AuAsSe in Cm, #8, at 600 K by r2SCAN+rVV10 → median group velocity of heat-carrying phonons along the direction of lowest thermal conductivity 0.77 km s⁻¹, median relaxation time τ of the heat carriers in the most thermally resistive direction 12 ps
zinc selenite in P2_1/c, #14, at 600 K by r²SCAN → median vg of heat-carrying phonons along the κ_max direction 1.8 km s⁻¹, κ-weighted median phonon lifetime for transport along the most conductive direction 3.9 ps
RbCuThS3 in Cmcm, at 300 K by r2SCAN+rVV10 → median vg of heat-carrying phonons along the κ_max direction 1.5 km s⁻¹, κ-weighted median phonon lifetime for transport along the most conductive direction 9.6 ps
LaAsP4 in P2_1/m, #11, at 300 K by r²SCAN → median group velocity of heat-carrying phonons along the direction of lowest thermal conductivity 1.5 km s⁻¹, median relaxation time τ of the heat carriers in the most thermally resistive direction 18 ps